DFT results

Calculations on interstitial O near the interface of SiO2 on the polar faces of GaN (0.2 Å into the GaN from interface 1, the Ga face, (0001), of GaN against SiO2, bonded to 4 Ga at charge +2, bonded to 3 Ga at charge -2) with HSE06 (remark: one site in one model; includes a wider rearrangement of the stack; the defect moves or rebonds away from this site; not converged with the cell's size; its depth differs with its charge; this method missed its lab check) yield an effective correlation energy U_eff at charge state 0 of 0.87 eV.